Computed values

formula  space group  functional  result
tetragonal Li2CeCoO4  I-42m, #121  hybrid DFT (HSE06)  computed band gap Eg 2.46 eV
hexagonal Hf6VSb2  P-62m, #189  DFT (r2SCAN)  bulk modulus B 119 GPa